Calculated properties

With HISS, we obtain for F_O in a-InGaZnO₄ (O site originally coordinated by Ga (1.83 Å) and three In (2.11, 2.18 and 2.27 Å)) (remark: a learned potential made the glass; not checked against measurements; one site in one model) a Fermi level, counted upwards from the conduction band minimum, at which the ion takes two electrons and parts into a neutral O vacancy and a distant ion (charge +1) of 0.11 eV.